First-principles data

Crystal & Space group & Functional & Result \\
\hline
LiBF4 & P3121 & r2SCAN + spin-orbit coupling & valence spin splitting 6 meV; conduction spin splitting 0.00 meV \\
K2SnI4 & Cmmm & r2SCAN + spin-orbit coupling & valence spin splitting 0.00 meV; valence spin splitting coefficient α 0.00 eV Å; conduction spin splitting 0.00 meV; conduction spin splitting coefficient α 0.00 eV Å \\
Y2SiO4S & Pbcm & r2SCAN + spin-orbit coupling & valence spin splitting 0.00 meV; valence spin splitting coefficient α 0.00 eV Å; conduction spin splitting 0.00 meV; conduction spin splitting coefficient α 0.00 eV Å \\
KBeScSe3 & Cmcm & r2SCAN + spin-orbit coupling & valence spin splitting 0.00 meV; valence spin splitting coefficient α 0.00 eV Å; conduction spin splitting 0.00 meV; conduction spin splitting coefficient α 0.00 eV Å \\
Rb2NaScAt6 & Fm-3m & r2SCAN + spin-orbit coupling & valence spin splitting 0.00 meV; valence spin splitting coefficient α 0.00 eV Å; conduction spin splitting 0.00 meV; conduction spin splitting coefficient α 0.00 eV Å \\
BaPbF6 & R-3m & r2SCAN + spin-orbit coupling & valence spin splitting 0.00 meV; valence spin splitting coefficient α 0.00 eV Å; conduction spin splitting 0.00 meV; conduction spin splitting coefficient α 0.00 eV Å \\
Mg3SnSe4 & I-42m & r2SCAN + spin-orbit coupling & valence spin splitting 5 meV; conduction spin splitting 31 meV; conduction spin splitting coefficient α 0.39 eV Å \\
RbSrBO3 & P6_3/mmc & r2SCAN + spin-orbit coupling & valence spin splitting 0.00 meV; valence spin splitting coefficient α 0.00 eV Å; conduction spin splitting 0.00 meV; conduction spin splitting coefficient α 0.00 eV Å \\
PbHfGeO5 & C2/c & r2SCAN + spin-orbit coupling & valence spin splitting 0.00 meV; valence spin splitting coefficient α 0.00 eV Å; conduction spin splitting 0.00 meV; conduction spin splitting coefficient α 0.00 eV Å \\
Ca3Ge2As4 & P2_1/c & r2SCAN + spin-orbit coupling & valence spin splitting 0.00 meV; valence spin splitting coefficient α 0.00 eV Å; conduction spin splitting 0.00 meV; conduction spin splitting coefficient α 0.00 eV Å \\
Na2HTeSO5F3 & P21/c & r2SCAN + spin-orbit coupling & valence spin splitting 0.00 meV; valence spin splitting coefficient α 0.00 eV Å; conduction spin splitting 0.00 meV; conduction spin splitting coefficient α 0.00 eV Å \\
Cs2Pt(SeO3)2 & C2/m & r2SCAN + spin-orbit coupling & valence spin splitting 0.00 meV; valence spin splitting coefficient α 0.00 eV Å; conduction spin splitting 0.00 meV; conduction spin splitting coefficient α 0.00 eV Å \\
AlBr3 & C2/m & r2SCAN + spin-orbit coupling & valence spin splitting 0.00 meV; valence spin splitting coefficient α 0.00 eV Å; conduction spin splitting 0.00 meV; conduction spin splitting coefficient α 0.00 eV Å \\
phenakite-type BeP2N4 & - & r2SCAN + spin-orbit coupling & valence spin splitting 0.00 meV; valence spin splitting coefficient α 0.00 eV Å; conduction spin splitting 0.00 meV; conduction spin splitting coefficient α 0.00 eV Å \\
Rb2NpTa3O12 & R-3m & r2SCAN + spin-orbit coupling & valence spin splitting 0.00 meV; valence spin splitting coefficient α 0.00 eV Å; conduction spin splitting 0.00 meV; conduction spin splitting coefficient α 0.00 eV Å \\
Cs2TlPaS4 & P2/m & r2SCAN + spin-orbit coupling & valence spin splitting 0.00 meV; valence spin splitting coefficient α 0.00 eV Å; conduction spin splitting 0.00 meV; conduction spin splitting coefficient α 0.00 eV Å \\